Calculations on tetragonal Al2MgSiAs4 (P-42m) with r²SCAN yield a density of 3.65 g/cm3, a signed distance to the hull of all other phases (positive above) of 58 meV/atom and an E_coh per atom of 3.60 eV per atom. Calculations on BPO3 (R3) with r²SCAN yield a bulk modulus B_0 of 88 GPa. Calculations on Lu3VO7 (C2/m) with r²SCAN yield a magnetic moment of 0.00 μ_B/atom. With r²SCAN, we obtain for orthorhombic CuLi2 (Fmmm) a magnetic moment of 0.00 μ_B/atom.